| formula | space group | case | functional | remark | result |
|---|---|---|---|---|---|
| elementary step RhH(PF₃)₄* → Rh(PF₃)₄* + H* on NH-covered Rh(111) with 5.7 preadsorbed NH per nm² | - | surface cell area 1.57 nm² | harmonic transition-state theory on optB88-vdW//rev-vdW-DF2 | the same calculation in rev-vdW-DF2 missed its lab check on clean surfaces' barriers; any barrier to entering the layer is left out; may be too fast, as any rise to the separated fragments isn't counted | log10 of the reaction probability per collision from the gas (300 °C, if the layer doesn't block it) 0.0 |
| O-vacancy defect near the interface between SiO₂ and GaN(1-100) | - | in a-SiO₂, 1.5 Å from interface 1, site bonded to 2 Si, EF at the GaN VBM, referenced to molecular O₂ | HISS | one site in one model; a nearby site is lower; a lower state of another sort isn't counted; not checked against measurements | formation energy (charge +1) 4.11 eV |
| aqueous conversion of [Hf(C3H4O3)(H2O)6]²⁺ (dodecahedral, singlet, ligand bound by 1 alcohol O and 1 carboxyl O) to [Hf(C3H5O3)(OH)(H2O)4]²⁺ (pentagonal bipyramidal, singlet, ligand bound by 1 alcohol OH and 1 carboxyl O, protonated at coordinated alcohol O) | - | balanced by liquid water; ligand, in any protonation state: L-lactate | LC-ωPBE-D3(BJ)/SMD//B3LYP-D4 with no outer waters | not checked against measurements | standard Gibbs energy change at 25 °C -11.8 kJ/mol |
| a-InGaZnO (In:Ga:Zn = 3:2:1) | - | Ga atom (bonded to 4 O; 3.59 Å from the defect) at interstitial H (charge +1; as a hydroxyl; nearest metals Ga at 2.5 Å, In at 2.6 Å, In at 2.8 Å, In at 3.1 Å and In at 3.3 Å) | HSE06 on r²SCAN geometries | such values missed their lab check; a learned potential made the glass | quadrupole coupling C_Q of ⁷¹Ga -15.7 MHz |
| Be on the Ga site at the 180° domain boundary on the (21-30) plane in wurtzite GaN | - | IDB* inversion domain boundary, kinks every 2½ unit cells, wall step by motion of these kinks, defect charge -1, 1 defect per 87 Å² of wall | LDA on r²SCAN+rVV10 geometries | not checked against measurements | barrier for the same area of wall without the defect 1.146 eV |
| Ruddlesden-Popper Sr₄Ti₃O₁₀ with 2 Ti replaced by Sn per 2 formula units | - | lowest-energy ordering found, zero-stress cell, space group P21/c, in-plane axes of the ideal RP cell labeled a ≤ b, single domain at 0 K under fixed strain | LDA | the same calculation in r2SCAN+rVV10 missed its lab check; the Ruddlesden-Popper cell can't hold tilts that may lower it; functionals give different space groups | lowest principal static permittivity 20.8; middle principal static permittivity 93.5; highest principal static permittivity 100 |
| 4H-SiC | P6₃mc | Mo_Si, 4H polytype, charge 0, spin 1, on the quasi-cubic site of Si, about C3v symmetry, nucleus: C with 3 Si at 1.86 to 1.87 Å and 1 Mo at 2.02 Å, 2.02 Å from the atom with the most spin, mean of 3 alike | HSE06 | - | isotropic ¹³C hyperfine coupling a -12.5 MHz; axial ¹³C hyperfine coupling b (A∥ = a + 2b) 0.64 MHz; net spin on the atom (in its Voronoi cell) 0.032 electrons; net s spin on the atom (in its PAW sphere) -0.004 electrons; net p spin on the atom (in its PAW sphere) -0.013 electrons |
| alpha-Al₂O₃ | R-3c | Cu_Al, total spin moment of 2 μB in the 0 charge state and 1 μB in the -1 charge state | r2SCAN | such energies were too low in their lab check | vertical emission energy if radiative (electron capture at charge 0) 3.69 eV; vertical photoionization energy (electron release from charge -1) 5.81 eV; vertical emission energy if radiative (hole capture at charge -1) 1.34 eV; vertical photoionization energy (hole release from charge 0) 3.46 eV |
| the gas-phase dissociative ionization e⁻ + guan → (CH3)2CHNCNCH(CH3)2 + NMe2⁺ (rearranged) + 2 e⁻ | - | parent molecule: the neutral radical of the N,N'-diisopropyl-2-dimethylamidoguanidinato ligand | ωB97M-V//ωB97X-D3(BJ) | not checked against measurements | thermochemical threshold energy at 0 K 6.53 eV |
| a-InGaZnO (In:Ga:Zn = 1:4:1) | - | In atom (bonded to 5 O and 1 H; to 5 O without the defect; 2.10 Å from the defect) at interstitial H (charge -1; as H on metal; nearest metals In at 1.9 Å, In at 2.1 Å, Ga at 2.8 Å, In at 3.0 Å and Ga at 3.0 Å) | HSE06 on r²SCAN geometries | such values missed their lab check, which had only other elements; a learned potential made the glass; usually not the lowest form at this charge | quadrupole coupling C_Q of ¹¹⁵In 127 MHz |
| gallium aluminum antimonide (GaAlSb₂) | P-4m2 | Cu_Al, ordered alloy, chemical potentials referenced to the elemental phases | rev-vdW-DF2 with HSE06 band edges | not checked against measurements | formation energy with Fermi level in mid gap 1.28 eV; most stable charge with Fermi level in mid gap -2 e |
| elementary step CH₃OH* + * → CH₂OH* + H* on NiAl(100) with Al termination | - | - | optB88-vdW//rev-vdW-DF2 | not checked against measurements | reaction energy (each species adsorbed separately) -0.71 eV |
| low quartz (SiO₂) | - | (Mg_Si + Ga_Si) complex, charge 0, spin 1/2, about C1 symmetry, nucleus: Mg with 4 O at 1.83 to 2.27 Å, part of the defect, 2.13 Å from the atom with the most spin | HSE06 | the isotropic part lacks core polarization | isotropic ²⁵Mg hyperfine coupling a 1.80 MHz; axial ²⁵Mg hyperfine coupling b (A∥ = a + 2b) -0.25 MHz |
| amorphous GaZnO_x (Ga/Zn = 1/5) | - | Zn atom (with a share of the trapped electrons; neighbours O at 1.97, 1.98 and 2.12 Å; nearest metal Zn at 2.49 Å; 1.86 Å from the defect) at an O vacancy (charge 0; the missing O was bonded to 1 Ga and 3 Zn; nearest metals Zn at 1.4 Å, Zn at 1.8 Å, Zn at 1.9 Å, Ga at 3.0 Å and Zn at 3.4 Å) | r2SCAN | such values missed their lab check; a learned potential made the glass; includes a lasting rearrangement of the glass | quadrupole coupling C_Q of ⁶⁷Zn 18.3 MHz; field-gradient asymmetry η 0.79 |
| amorphous In-Ga-Zn oxide (In:Ga:Zn = 4:1:1) | - | Ga atom (bonded to 4 O at 1.80 to 1.87 Å), defect-free, quenched sample 6 | LAK on r²SCAN geometries | such values missed their lab check; a learned potential made the glass | quadrupole coupling C_Q of ⁷¹Ga -16.3 MHz |
| adsorbed CH₃C on Al/Cu-terminated θ-CuAl₂(101) | - | surface cell area 1.41 nm² | rev-vdW-DF2 | the surface itself rearranges | work function (8.5 per nm²) 3.97 eV; mean Bader charge per adsorbate (8.5 per nm²) -1.75 e; work function (9.9 per nm²) 3.72 eV; mean Bader charge per adsorbate (9.9 per nm²) -1.77 e |
| alpha-quartz GeO₂ | P3₁21 | Ti_Ge, total spin moment of 1 μB in the +1 charge state and 0 μB in the 0 charge state | HISS | the same atoms are lower as another defect; the carrier changes its orbital on the way; such barriers missed their lab check, and real ones can be far lower | Marcus capture barrier (hole capture at charge 0) 0.06 eV |
| monoclinic ZrO₂ | P2₁/c | (Ta_Zr + Sr_Zr) complex, charge -2, spin 1/2, about C1 symmetry, nucleus: Zr with 7 O at 1.99 to 2.32 Å, 3.92 Å from the atom with the most spin | PBEsol on HSE06 geometries | - | net spin on the atom (in its Voronoi cell) 0.051 electrons |
| C on Si's site near the interface of nitrided SiO2 on the polar faces of 4H-SiC | - | 4H-SiC (0001) Si-face/SiO₂ after nitridation, interface 1, 0.7 Å into the 4H-SiC | HSE06 | one site in one model; this method missed its lab check | transition level above valence band of 4H-SiC (+1/0) 0.36 eV; transition level above valence band of 4H-SiC (0/-2) 3.12 eV |
| β-Si₃N₄ | P6₃/m | vanadium replacing Si, defect charge +1, conc. 1E20 cm-3, w/o free-carrier scattering, directional avg. | HSE06 (partly with r²SCAN force constants) + T-matrix and Boltzmann transport | the same calculation in r2SCAN missed its lab check on dopants that give free carriers; the defect's scattering is probably a little low; this method makes the pure crystal's conductivity far too high | lattice thermal conductivity at 300 K (with only the defect's force-constant change) 156 W/(m K) |
| a-InGaZnO (In:Ga:Zn = 1:3:2) | - | Ga atom (bonded to 5 O; 3.58 Å from the defect) at an O vacancy holding one H (charge -1; as H on metal; the missing O was bonded to 2 Ga and 2 Zn; nearest metals Ga at 1.8 Å, Zn at 2.2 Å, Ga at 2.4 Å, Zn at 3.3 Å and Ga at 3.6 Å) | r2SCAN | such values missed their lab check; a learned potential made the glass; metals trap two of the electrons, and in HSE06 such forms are almost never as stable as charge +1 | quadrupole coupling C_Q of ⁷¹Ga -13.5 MHz; field-gradient asymmetry η 0.18 |
| a-SiBCN (8 at.% H, Si₂₈B₂₄N₅₄C₈H₁₀ supercell) | - | one NO molecule, at one cell's bottleneck, in a ring of 8 Si, 3 B and 11 N atoms, centred 1.95 Å from the nearest atom of the undisturbed glass, closest contact O to H 2.00 Å | r²SCAN on r²SCAN+rVV10 geometries | not checked against measurements; the glass is a bond-switching model; the search can miss sites where the gas takes an electron or reacts; for the intact gas, which may also react with the glass | barrier to permeation (highest point of the easiest path through the glass, relative to the free gas) 0.96 eV |
| SiH₂Cl on the Si-terminated CoSi₂(111) surface bearing 0.7 1,4-diisopropyl-1,4-diazabutadiene ligands per nm² | - | 1.49 nm² cell, iPr-dad: 1,4-diisopropyl-1,4-diazabutadiene | r²SCAN+rVV10//rev-vdW-DF2 | the same calculation in rev-vdW-DF2 missed its lab check on clean surfaces; the clean surface's cell may differ in width | change in adsorption energy from the clean surface (positive if weaker) -0.19 eV |
| niobium atom replacing platinum in a free-standing 1T-PtS₂ monolayer | - | - | rev-vdW-DF2 | its spin or shape changed in this method; such values missed their lab check | transition level above valence band (0/-1) 1.96 eV; transition level below conduction band (0/-1) -0.20 eV; transition level relative to the vacuum level (0/-1) -4.60 eV |
| Bi3SbTe6 | R-3m | interstitial Ru, an ordered alloy | r²SCAN+rVV10 | - | Bader charge of the Ru atom (defect charge +2) 0.08 e; Bader charge of the Ru atom (defect charge +1) 0.02 e; Bader charge of the Ru atom (defect charge 0) -0.02 e; Bader charge of the Ru atom (defect charge -2) -0.39 e |
| reaction Al(hfac)Cl2* → AlCl2* + hfac* on Al/Cu-terminated η2-CuAl(001) (axes b < c < a) | - | hfac: hexafluoroacetylacetonate | harmonic transition-state theory on rev-vdW-DF2 | this method missed its lab check on barriers | log10 of the forward rate constant in s⁻¹ (200 °C) -2.0; log10 of the forward rate constant in s⁻¹ (300 °C) 0.7; log10 of the forward rate constant in s⁻¹ (400 °C) 2.7; log10 of the backward rate constant in s⁻¹ (300 °C, per site at unit coverages) 6.6; log10 of the reaction probability per collision from the gas (300 °C) 0.0 |
| MgO | Fm-3m | Ni on Mg's site, charge +1, spin 1/2, about D4h symmetry, nucleus: O with 1 Ni at 1.95 Å and 5 Mg at 2.11 to 2.31 Å, 1.95 Å from the atom with the most spin, mean of 4 alike | r²SCAN on HSE06 geometries | - | quadrupole coupling eQVzz/h of ¹⁷O -5.67 MHz; net spin on the atom (in its Voronoi cell) -0.022 electrons |
| nitrogen on the oxygen site with added hydrogen near the interface of a-SiO₂ on a-InGaZnO₄ | - | 3.0 Å into the a-InGaZnO₄ from interface 1 | r2SCAN | one site in one model; the passivant doesn't stay bonded at the defect; this method missed its lab check | O-H bond length (charge state +6) 1.041 Å; harmonic O-H stretch wavenumber (charge state +6) 2279 cm-1; anharmonic O-H stretch wavenumber (charge state +6) 1552 cm-1; harmonic O-D stretch wavenumber (charge state +6) 1659 cm-1; anharmonic O-D stretch wavenumber (charge state +6) 1238 cm-1 |
| reconstructed amorphous InGaZnO₄ with OH | - | recoil ejection of In from the surface, In atom 2.19 Å below the topmost atom, with 6 In-O bonds to the surface, recoil along the outward surface normal, 1.16 nm² cell, 0 K | r²SCAN molecular dynamics | not checked against measurements; may be off, as the trajectory didn't conserve energy well; it passes close to another atom; a learned potential made the glass; from the kinematics of one elastic head-on hit from behind, so not a sputtering threshold | minimum He ion energy to give the threshold recoil 76.6 eV; minimum Ne ion energy to give the threshold recoil 19.6 eV; minimum Ar ion energy to give the threshold recoil 13.0 eV; minimum Kr ion energy to give the threshold recoil 10.2 eV; minimum Xe ion energy to give the threshold recoil 10.0 eV; minimum electron energy to give the threshold recoil 380 keV |
| zinc-blende GaP | F-43m | N on P's site next to O on P's site, charge 0, spin 1/2, about Cs symmetry, nucleus: Ga with 1 N at 2.02 Å and 3 P at 2.38 to 2.40 Å, 3.35 Å from the atom with the most spin | PBEsol on HSE06 geometries | - | net spin on the atom (in its Voronoi cell) 0.018 electrons |
| trigonal W2C | P-31m, No. 162 | manganese incorporated on the carbon sublattice, most stable of the symmetry-inequivalent sites | RPBE on r²SCAN geometries | not checked against measurements | solution energy (against bulk Mn and diamond) 3.53 eV |
| ZnEt2 adsorbed on fluorinated bixbyite Y2O3(111), with 9.3 F per nm² | - | adsorbed without dissociation, 0.52/nm² | ωB97M-V//r²SCAN+rVV10 | not checked against measurements; one of several forms of this termination | adsorption energy (negative if bound) -1.00 eV |